DFT results

## a-In–Ga–Zn–O with cation ratio In:Ga:Zn = 1:1:2, O atom (bonded to 1 Ga and 2 Zn; 2.01 Å from the defect) at interstitial H (charge -1; as a hydroxyl; nearest metals Zn at 2.4 Å, Zn at 2.4 Å, Zn at 2.5 Å, Ga at 2.8 Å and In at 3.0 Å)
r2SCAN results
remark: not checked against measurements; a learned potential made the glass; it may ionize in a larger cell; metals trap two of the electrons, and in HSE06 such forms are almost never as stable as charge +1; without the cell's charged background, about 0.2 eV higher per unit of positive charge; with the core hole its sign may differ
initial-state chemical shift of the O 1s binding energy from its mean in the defect-free film: -0.49 eV
O 1s binding energy shift in the initial-state approximation, relative to the same atom without the defect: 0.17 eV

## amorphous In-Ga-Zn oxide (In:Ga:Zn = 1:2:1), O atom (bonded to 2 In, 1 Ga and 1 Zn; 2.93 Å from the defect) at an O vacancy holding one H (charge +1; as H on metal; the missing O was bonded to 1 Ga and 3 Zn; nearest metals Zn at 1.7 Å, Zn at 1.9 Å, Zn at 2.1 Å, Ga at 2.7 Å and In at 3.5 Å)
r2SCAN results
remark: not checked against measurements; a learned potential made the glass; without the cell's charged background, about 0.2 eV higher per unit of positive charge; with the core hole its sign may differ
initial-state chemical shift of the O 1s binding energy from its mean in the defect-free film: -0.09 eV
O 1s binding energy shift in the initial-state approximation, relative to the same atom without the defect: 0.18 eV